{"compound": "OH-terminated amorphous SiO2 (4.1 OH/nm²)", "system": "reaction O-H* + O-Mn(EtCp)* → (O)2Mn* + EtCpH (later ligand exchange; following O-H* + Mn(EtCp)2 → O-Mn(EtCp)* + EtCpH; the grafted Mn is bonded to one O and one OH of the surface), surface supercell of 1.45 nm²", "method": "r²SCAN+rVV10", "remark": "one patch of a glass that a learned potential made; the reference surface isn't in its lowest form", "Bader charge of the reacting O atom at the transition state [e]": -1.50, "Bader charge of the reacting H atom at the transition state [e]": 0.45, "Bader charge of the reacting Mn atom at the transition state [e]": 1.43}